Relaxed structures from a DFT study of the (33-65) twin boundary in WC-type TaN

They can include metastable forms and reference structures, such as a clean host or a free molecule. Learned potentials proposed many of the starting structures, and made any amorphous part.

One form of the boundary (66 N and 66 Ta atoms), relaxed in r2SCAN:
132
Lattice="5.0862 0 0 -2.5431 11.3486 0 0 0 26.2562" pbc="T T T"
Ta 2.934 8.578 0.106
N -1.313 10.634 0.273
Ta 0.376 1.337 0.478
N 1.243 3.39 0.673
Ta 0.411 5.44 0.878
N 1.243 7.479 1.054
Ta 0.384 9.526 1.221
N 3.75 0.251 1.406
Ta 2.921 2.323 1.647
N 3.78 4.358 1.829
Ta 2.943 6.388 1.998
N -1.299 8.429 2.146
Ta -2.177 10.447 2.295
N 1.199 1.203 2.511
Ta 0.36 3.257 2.724
N 1.29 5.315 2.845
Ta 0.416 7.343 3.13
N 1.208 9.414 3.287
Ta 2.868 0.105 3.47
N 3.791 2.264 3.685
Ta 2.819 4.23 3.998
N -1.337 6.322 3.978
Ta 2.912 8.317 4.223
N -1.283 10.295 4.238
Ta 0.274 0.872 4.454
N 1.235 7.472 5.246
N 3.67 0.062 5.425
Ta 0.288 9.402 5.495
Ta 0.065 3.266 5.58
N 1.968 3.532 5.815
Ta -0.426 6.372 5.804
N -1.317 8.194 6.098
Ta 2.329 1.406 6.341
N 4.047 2.5 7.149
Ta 4.737 0.266 7.281
Ta 2.941 4.567 7.259
Ta 2.36 7.641 7.451
N 1.306 9.601 7.477
N 1.366 5.771 7.773
N 1.301 1.297 8.215
Ta -0.381 10.617 8.401
N -1.253 8.612 8.713
Ta -0.331 6.55 8.783
Ta -0.33 2.523 9.11
N 3.905 4.599 9.068
N 3.864 0.473 9.321
Ta 2.165 9.699 9.493
N 1.318 7.68 9.709
Ta 2.155 5.631 9.866
N 1.274 3.583 10.135
Ta 2.151 1.538 10.211
N -1.225 10.821 10.448
Ta -0.388 8.754 10.647
N -1.243 6.719 10.838
Ta -0.385 4.673 11.015
N 3.849 2.616 11.152
Ta 4.707 0.579 11.353
N 1.316 9.874 11.563
Ta 2.146 7.808 11.756
N 1.305 5.761 11.942
Ta 2.144 3.716 12.115
N 1.317 1.662 12.291
Ta -0.378 10.965 12.489
N -1.234 8.913 12.698
Ta -0.401 6.862 12.879
N 3.844 4.815 13.066
Ta -0.391 2.77 13.234
N 3.856 0.714 13.401
Ta 2.167 10.012 13.606
N 1.3 7.958 13.801
Ta 2.132 5.908 14.006
N 1.3 3.87 14.182
Ta 2.159 1.823 14.35
N -1.207 11.098 14.534
Ta -0.378 9.025 14.775
N -1.237 6.99 14.957
Ta -0.4 4.961 15.127
N 3.842 2.919 15.274
Ta 4.72 0.901 15.423
N 1.344 10.146 15.639
Ta 2.183 8.092 15.852
N 1.253 6.033 15.973
Ta 2.127 4.006 16.258
N 1.335 1.935 16.415
Ta -0.325 11.243 16.598
N -1.248 9.084 16.813
N 3.88 5.026 17.106
Ta -0.276 7.119 17.126
N 3.826 1.054 17.366
Ta -0.368 3.032 17.351
Ta 2.269 10.477 17.582
N 1.308 3.877 18.374
Ta 2.255 1.947 18.623
N -1.127 11.286 18.553
Ta 2.478 8.082 18.708
Ta 2.969 4.977 18.932
N 0.575 7.817 18.943
N 3.861 3.154 19.226
Ta 0.214 9.943 19.47
N -1.504 8.848 20.277
Ta -0.398 6.782 20.387
Ta -2.193 11.083 20.409
N 1.237 1.747 20.606
Ta 0.183 3.707 20.579
N 1.177 5.578 20.901
N 1.242 10.051 21.343
Ta 2.924 0.731 21.529
N 3.796 2.737 21.841
Ta 2.874 4.798 21.911
N -1.362 6.75 22.196
Ta 2.873 8.825 22.238
N -1.321 10.876 22.449
Ta 0.378 1.65 22.621
N 1.225 3.668 22.837
Ta 0.388 5.718 22.994
N 1.269 7.766 23.263
Ta 0.392 9.811 23.339
N 3.769 0.527 23.576
Ta 2.932 2.594 23.775
N 3.786 4.63 23.966
Ta 2.928 6.675 24.143
N -1.306 8.733 24.28
Ta -2.163 10.769 24.481
N 1.227 1.475 24.691
Ta 0.397 3.541 24.884
N 1.238 5.587 25.07
Ta 0.399 7.633 25.243
N 1.226 9.686 25.419
Ta 2.921 0.384 25.617
N 3.777 2.435 25.826
Ta 2.944 4.486 26.008
N -1.301 6.534 26.194

One form of the boundary (64 N and 64 Ta atoms), relaxed in r2SCAN:
128
Lattice="5.0862 0 0 -2.5431 11.3486 0 0 0 25.8038" pbc="T T T"
N 2.741 10.309 0.147
Ta 4.444 1.001 0.33
N 0.199 3.059 0.497
Ta -0.66 5.132 0.693
N 0.182 7.18 0.884
Ta -0.64 9.223 1.088
N 0.201 11.256 1.274
Ta 1.897 1.95 1.439
N 2.731 4.027 1.598
Ta 1.878 6.091 1.816
N 2.74 8.138 2.043
Ta 1.888 10.168 2.224
N 0.209 0.864 2.372
Ta -0.647 2.902 2.524
N 0.177 4.968 2.691
Ta -0.678 7.058 2.966
N 0.227 9.091 3.064
Ta -0.643 11.137 3.383
N 2.725 1.836 3.501
Ta 1.879 3.853 3.631
N 2.693 5.944 3.814
Ta 1.803 7.998 4.168
N 2.695 10.112 4.229
Ta 4.397 0.774 4.445
N 0.218 2.798 4.467
Ta -0.661 4.726 4.723
N 0.233 6.678 4.777
N 0.152 11.26 5.488
N 2.72 3.808 5.606
Ta 1.704 1.837 5.698
Ta 1.795 5.726 5.82
Ta -1.333 9.842 5.949
Ta -0.865 7.212 6.374
Ta 4.02 0.658 7.195
N 2.254 10.09 7.257
Ta 3.358 3.847 7.615
N 2.671 6.174 7.591
Ta 1.541 8.193 7.572
N 2.402 1.884 7.762
N -0.258 8.984 8.103
Ta 0.665 2.791 8.691
N -0.247 4.802 8.743
N -0.124 0.822 9.034
Ta -1.79 10.057 9.104
N 2.383 8.136 9.443
Ta 3.289 6.004 9.499
N 2.377 3.97 9.624
Ta 3.205 1.833 9.82
N -0.214 11.138 10.112
Ta 0.618 9.058 10.229
N -0.222 7.053 10.529
Ta 0.65 4.999 10.582
N -0.177 2.935 10.794
Ta 0.66 0.893 10.983
N 2.335 10.207 11.154
Ta 3.191 8.161 11.376
N 2.352 6.093 11.523
Ta 3.204 4.03 11.717
N 2.356 1.986 11.905
Ta 0.644 11.285 12.098
N -0.195 9.24 12.296
Ta 0.649 7.179 12.483
N -0.189 5.121 12.665
Ta 0.656 3.079 12.853
N -0.198 1.039 13.049
Ta -1.901 10.347 13.231
N 2.344 8.289 13.399
Ta 3.203 6.217 13.595
N 2.361 4.168 13.786
Ta 3.183 2.125 13.99
N 2.342 0.093 14.176
Ta 0.646 9.399 14.341
N -0.188 7.321 14.5
Ta 0.665 5.258 14.718
N -0.197 3.211 14.945
Ta 0.655 1.181 15.126
N 2.334 10.485 15.274
Ta 3.19 8.447 15.426
N 2.366 6.38 15.593
Ta 3.221 4.291 15.868
N 2.316 2.258 15.966
Ta 3.186 0.212 16.285
N -0.182 9.513 16.403
Ta 0.664 7.495 16.532
N -0.15 5.405 16.716
N -0.152 1.236 17.131
Ta 0.74 3.35 17.07
Ta -1.854 10.574 17.347
N 2.325 8.55 17.369
Ta 3.204 6.623 17.625
N 2.31 4.67 17.679
N 2.391 0.089 18.39
N -0.177 7.541 18.507
Ta 0.839 9.512 18.6
Ta 0.748 5.623 18.722
Ta 3.876 1.507 18.851
Ta 3.408 4.137 19.276
Ta -1.477 10.691 20.097
N 0.29 1.259 20.159
Ta 1.002 3.156 20.473
N -0.128 5.174 20.492
Ta -0.815 7.501 20.517
N 0.141 9.465 20.663
N 2.801 2.365 21.005
N 2.79 6.547 21.645
Ta 1.878 8.557 21.593
N 2.667 10.527 21.936
Ta 4.333 1.292 22.005
N 0.16 3.213 22.345
Ta -0.746 5.344 22.401
N 0.166 7.378 22.526
Ta -0.662 9.516 22.722
N 2.757 0.21 23.013
Ta 1.925 2.291 23.131
N 2.765 4.295 23.431
Ta 1.893 6.35 23.484
N 2.721 8.414 23.696
Ta 1.884 10.456 23.885
N 0.208 1.142 24.056
Ta -0.648 3.187 24.277
N 0.191 5.256 24.425
Ta -0.661 7.319 24.619
N 0.187 9.362 24.807
Ta 1.899 0.063 25
N 2.738 2.109 25.198
Ta 1.894 4.169 25.385
N 2.732 6.228 25.567
Ta 1.887 8.27 25.754

One form of the boundary (64 N and 64 Ta atoms), relaxed in r2SCAN:
128
Lattice="5.0862 0 0 -2.5431 11.3486 0 0 0 25.3452" pbc="T T T"
Ta 4.299 0.787 0.119
N 0.051 2.847 0.262
Ta -0.802 4.905 0.45
N 0.056 6.949 0.656
Ta -0.77 8.997 0.888
N 0.058 11.04 1.086
Ta 1.743 1.735 1.218
N 2.571 3.808 1.367
Ta 1.751 5.871 1.595
N 2.608 7.916 1.836
Ta 1.768 9.958 2.016
N 0.065 0.637 2.172
Ta 4.262 2.661 2.283
N 0.033 4.753 2.458
Ta -0.788 6.818 2.741
N 0.107 8.872 2.865
Ta -0.771 10.92 3.181
N 2.56 1.623 3.292
Ta 1.679 3.646 3.402
N 2.629 5.795 3.608
Ta 1.686 7.798 3.926
N 2.602 9.961 3.988
N 0.031 2.534 4.218
Ta 4.283 0.524 4.268
Ta -0.944 4.463 4.398
N 0.149 6.427 4.688
N 2.443 3.609 5.34
N 0.056 11.12 5.299
Ta 1.536 1.658 5.495
Ta -1.451 6.891 5.783
N 2.009 8.31 5.924
Ta -1.461 9.703 5.881
Ta 0.949 4.871 6.211
Ta 3.384 3.849 7.213
N 2.45 5.918 7.16
Ta 1.075 11.296 7.3
N 2.53 1.844 7.437
Ta 1.112 7.619 7.524
N -0.073 9.573 7.685
N -0.045 4.883 8.134
Ta 0.816 2.892 8.33
N -0.075 0.936 8.615
Ta -1.745 10.294 8.721
Ta 3.414 6.196 8.991
N 2.493 8.311 8.955
N 2.501 4.096 9.254
Ta 3.343 1.999 9.437
N 2.46 0.029 9.708
Ta 0.78 9.37 9.76
N -0.051 7.299 9.934
Ta 0.803 5.205 10.105
N -0.048 3.144 10.381
Ta 0.783 1.095 10.591
N 2.475 10.407 10.757
Ta -1.747 8.365 10.902
N 2.496 6.305 11.033
Ta 3.343 4.257 11.266
N 2.489 2.209 11.503
Ta 3.323 0.16 11.696
N -0.049 9.455 11.836
Ta 0.792 7.405 11.991
N -0.045 5.35 12.189
Ta 0.789 3.304 12.414
N -0.065 1.261 12.634
Ta -1.756 10.561 12.792
N 2.492 8.501 12.935
Ta 3.345 6.443 13.122
N 2.487 4.4 13.329
Ta 3.314 2.351 13.56
N 2.486 0.309 13.759
Ta 0.8 9.614 13.891
N -0.028 7.54 14.039
Ta 0.792 5.478 14.267
N -0.065 3.433 14.508
Ta 0.775 1.39 14.689
N 2.478 10.711 14.844
Ta -1.719 8.687 14.956
N 2.511 6.596 15.131
Ta 3.331 4.53 15.413
N 2.436 2.477 15.538
Ta 3.314 0.428 15.854
N -0.017 9.726 15.964
Ta 0.864 7.702 16.075
N -0.086 5.554 16.28
Ta 0.857 3.55 16.599
N -0.059 1.387 16.661
N 2.512 8.815 16.891
Ta -1.74 10.825 16.94
Ta 3.487 6.885 17.07
N 2.394 4.921 17.361
N 2.487 0.228 17.972
N 0.1 7.74 18.012
Ta 1.007 9.691 18.167
Ta 3.994 4.458 18.455
Ta 4.004 1.645 18.554
N 0.535 3.039 18.596
Ta 1.594 6.478 18.884
N 0.093 5.431 19.833
Ta -0.841 7.499 19.885
Ta 1.468 0.053 19.973
N 0.013 9.504 20.11
Ta 1.431 3.729 20.196
N 2.616 1.776 20.357
N 2.588 6.466 20.807
Ta 1.727 8.456 21.003
N 2.618 10.412 21.287
Ta 4.288 1.055 21.394
N 0.05 3.038 21.628
Ta -0.871 5.152 21.664
N 0.042 7.253 21.927
Ta -0.8 9.349 22.11
Ta 1.763 1.979 22.432
N 0.083 11.319 22.381
N 2.594 4.049 22.607
Ta 1.74 6.144 22.778
N 2.591 8.205 23.054
Ta 1.76 10.254 23.263
N 0.068 0.941 23.43
Ta 4.29 2.984 23.575
N 0.047 5.044 23.705
Ta -0.8 7.092 23.939
N 0.054 9.14 24.176
Ta -0.78 11.189 24.368
N 2.592 1.893 24.509
Ta 1.751 3.944 24.663
N 2.588 5.998 24.862
Ta 1.754 8.044 25.086
N 2.608 10.088 25.307

One form of the boundary (64 N and 64 Ta atoms), relaxed in r2SCAN:
128
Lattice="5.0862 0 0 -2.5431 11.3486 0 0 0 25.7989" pbc="T T T"
N 0.175 1.139 0.104
Ta -0.666 3.173 0.306
N 0.163 5.225 0.49
Ta -0.667 7.283 0.665
N 0.178 9.347 0.862
Ta 1.88 0.033 1.064
N 2.714 2.085 1.25
Ta 1.866 4.133 1.438
N 2.718 6.191 1.614
Ta 1.86 8.269 1.764
N 2.735 10.306 1.978
Ta 4.417 0.976 2.192
N 0.16 3.03 2.369
Ta -0.666 5.102 2.565
N 0.2 7.164 2.595
Ta -0.662 9.167 2.944
N 0.187 11.248 3.095
Ta 1.867 1.925 3.333
N 2.714 4.044 3.509
Ta 1.763 6.084 3.61
N 2.655 8.206 3.658
Ta 1.793 10.16 4.126
N 0.193 0.867 4.172
Ta 4.425 2.871 4.433
N 0.229 4.957 4.472
N 2.698 1.916 5.323
Ta 1.74 3.897 5.519
N 2.406 6.061 5.537
Ta -0.884 11.308 5.546
Ta 3.258 8.078 5.563
Ta 0.641 6.917 6.431
N -0.307 8.9 6.744
Ta 1.43 9.836 7.034
Ta 3.544 1.861 7.29
Ta 3.166 5.782 7.438
N 2.459 0.097 7.547
N 2.388 3.74 7.531
N 2.242 7.808 7.49
Ta 0.647 4.68 8.415
N -0.186 6.647 8.361
Ta -1.212 8.445 8.471
Ta 0.73 0.71 8.633
N -0.189 2.724 8.648
N 2.472 10.146 8.877
N 2.277 5.708 9.398
Ta 3.193 3.749 9.514
N 2.356 1.759 9.713
Ta 0.704 11.101 9.72
N -0.118 9.04 10.106
Ta 0.709 6.931 10.251
N -0.196 4.887 10.466
Ta 0.663 2.805 10.621
N -0.171 0.765 10.741
Ta -1.864 10.069 10.907
N 2.34 8.038 11.206
Ta 3.205 5.995 11.335
N 2.363 3.912 11.553
Ta 3.205 1.85 11.711
N -0.173 11.161 11.865
Ta 0.676 9.139 12.078
N -0.175 7.079 12.256
Ta 0.668 5.027 12.458
N -0.182 2.953 12.641
Ta 0.664 0.893 12.82
N 2.368 10.21 13.004
Ta 3.209 8.176 13.205
N 2.38 6.124 13.389
Ta 3.21 4.066 13.565
N 2.365 2.001 13.761
Ta 0.663 11.315 13.964
N -0.171 9.264 14.149
Ta 0.677 7.215 14.338
N -0.175 5.158 14.513
Ta 0.683 3.079 14.664
N -0.192 1.042 14.878
Ta -1.874 10.373 15.091
N 2.383 8.318 15.268
N 2.344 4.184 15.495
Ta 3.209 6.247 15.464
Ta 3.206 2.182 15.843
N 2.356 0.101 15.995
Ta 0.676 9.424 16.233
N -0.171 7.304 16.408
Ta 0.78 5.264 16.509
N -0.112 3.143 16.557
Ta 0.75 1.189 17.025
N 2.35 10.481 17.071
Ta -1.882 8.478 17.332
N 2.314 6.391 17.371
N -0.155 9.433 18.222
Ta 3.427 0.041 18.446
N 0.138 5.287 18.436
Ta 0.803 7.452 18.418
Ta -0.715 3.27 18.463
Ta 1.902 4.432 19.331
N 2.85 2.449 19.644
Ta 1.113 1.513 19.934
Ta -1.001 9.488 20.189
Ta -0.623 5.567 20.337
N 0.301 3.541 20.389
N 0.155 7.608 20.43
N 0.084 11.252 20.447
N 2.729 4.701 21.26
Ta 1.896 6.669 21.314
Ta 3.755 2.904 21.37
N 2.732 8.625 21.548
Ta 1.813 10.639 21.533
N 0.071 1.202 21.776
N 0.267 5.64 22.298
Ta -0.649 7.6 22.414
Ta 1.839 0.248 22.62
N 0.187 9.589 22.613
N 2.661 2.309 23.006
Ta 1.834 4.417 23.15
N 2.739 6.461 23.366
Ta 1.88 8.543 23.52
N 2.714 10.583 23.641
Ta 4.408 1.279 23.807
N 0.203 3.31 24.105
Ta -0.662 5.354 24.235
N 0.18 7.437 24.452
Ta -0.662 9.499 24.611
N 2.716 0.188 24.764
Ta 1.867 2.21 24.978
N 2.718 4.27 25.155
Ta 1.875 6.321 25.357
N 2.725 8.395 25.541
Ta 1.879 10.456 25.719

The cleaved cell (66 N and 66 Ta atoms, net moment 1.4 μB), relaxed in r2SCAN:
132
Lattice="5.0862 0 0 -2.5431 11.3486 0 0 0 39.2562" pbc="T T F"
Ta 4.866 0.104 6.605
N 1.367 9.688 6.757
N 1.161 6.069 6.855
Ta 2.213 7.653 6.923
N 1.19 1.246 7.556
Ta -0.419 10.606 7.639
Ta -0.42 6.484 7.949
N -1.251 8.635 7.941
N 3.921 4.579 8.243
Ta -0.33 2.516 8.334
N 3.867 0.463 8.526
Ta 2.155 9.726 8.799
N 1.334 7.679 8.936
Ta 2.16 5.552 9.009
N 1.261 3.555 9.339
Ta 2.135 1.533 9.423
N -1.204 10.806 9.681
Ta -0.386 8.729 9.872
N -1.251 6.688 10.043
Ta -0.395 4.658 10.221
N 3.848 2.616 10.37
Ta 4.699 0.575 10.588
N 1.314 9.859 10.811
Ta 2.15 7.773 10.974
N 1.31 5.744 11.134
Ta 2.138 3.705 11.324
N 1.312 1.652 11.512
Ta -0.378 10.951 11.715
N -1.236 8.892 11.918
Ta -0.4 6.839 12.091
N 3.84 4.8 12.284
Ta -0.395 2.761 12.45
N 3.851 0.699 12.625
Ta 2.167 9.993 12.831
N 1.301 7.938 13.018
Ta 2.129 5.889 13.218
N 1.296 3.854 13.397
Ta 2.156 1.811 13.569
N -1.21 11.081 13.755
Ta -0.379 9.005 13.995
N -1.237 6.973 14.172
Ta -0.403 4.946 14.341
N 3.838 2.905 14.492
Ta 4.717 0.887 14.644
N 1.341 10.128 14.86
Ta 2.182 8.071 15.071
N 1.251 6.016 15.188
Ta 2.124 3.992 15.474
N 1.333 1.921 15.633
Ta -0.328 11.228 15.816
N -1.248 9.066 16.031
N 3.878 5.01 16.321
Ta -0.28 7.1 16.342
N 3.824 1.038 16.587
Ta -0.372 3.019 16.569
Ta 2.267 10.457 16.8
N 1.303 3.864 17.591
Ta 2.252 1.935 17.839
N -1.132 11.274 17.771
Ta 2.471 8.063 17.927
Ta 2.966 4.967 18.145
N 0.565 7.808 18.162
N 3.856 3.142 18.444
Ta 0.207 9.93 18.684
N -1.507 8.839 19.5
Ta -0.401 6.765 19.601
Ta -2.2 11.076 19.626
N 1.23 1.736 19.825
Ta 0.177 3.693 19.795
N 1.169 5.563 20.121
N 1.236 10.043 20.561
Ta 2.918 0.722 20.747
N 3.788 2.724 21.059
Ta 2.866 4.785 21.129
N -1.368 6.735 21.413
Ta 2.857 8.811 21.457
N -1.332 10.868 21.664
Ta 0.371 1.64 21.842
N 1.217 3.654 22.061
Ta 0.379 5.7 22.213
N 1.262 7.751 22.474
Ta 0.382 9.802 22.554
N 3.759 0.516 22.794
Ta 2.923 2.584 22.996
N 3.778 4.613 23.187
Ta 2.92 6.655 23.36
N -1.318 8.72 23.49
Ta -2.173 10.763 23.696
N 1.217 1.465 23.916
Ta 0.387 3.525 24.109
N 1.228 5.567 24.29
Ta 0.391 7.614 24.451
N 1.219 9.678 24.619
Ta 2.912 0.38 24.832
N 3.769 2.423 25.055
Ta 2.933 4.465 25.237
N -1.307 6.514 25.406
Ta 2.928 8.566 25.564
N -1.325 10.631 25.743
Ta 0.365 1.339 25.972
N 1.228 3.368 26.177
Ta 0.403 5.405 26.356
N 1.243 7.462 26.492
Ta 0.376 9.519 26.661
N 3.743 0.242 26.864
Ta 2.892 2.302 27.137
N 3.779 4.322 27.348
Ta 2.934 6.367 27.451
N -1.312 8.427 27.594
Ta -2.176 10.448 27.767
N 1.166 1.187 28.031
Ta 0.358 3.241 28.324
N 1.281 5.316 28.314
Ta 0.425 7.348 28.526
N 1.221 9.41 28.69
Ta 2.88 0.061 28.895
N 3.694 2.136 29.167
N -1.309 6.314 29.405
Ta 2.865 4.24 29.498
Ta 2.95 8.289 29.697
N -1.284 10.286 29.721
Ta 0.28 0.842 30.019
N 1.248 7.537 30.528
Ta 0.251 9.259 30.763
N 1.124 11.243 30.9
Ta -0.284 6.311 31.098
Ta 3.01 1.811 31.266
Ta 0.466 3.344 31.368
N 1.431 5.092 31.41
N -1.118 8.082 31.598
Ta 2.977 4.396 32.384
N 4.076 2.789 32.651
